First-principles data

[PET-OMAD-S (machine-learned potential)] Sb3S4 (P6_3/m, No. 176): elastic constant C44 = 22.66 GPa, Poisson's ratio (Hill average) = 0.308, longitudinal speed of sound in a polycrystal = 3.465 km/s, transverse speed of sound in a polycrystal = 1.825 km/s, elastic Debye temperature = 211.5 K
[HSE06+D3] TiS2Br2 (C2/m, No. 12), lattice parameters set to ZrS2Br2 values: computed smallest direct gap = 2.010 eV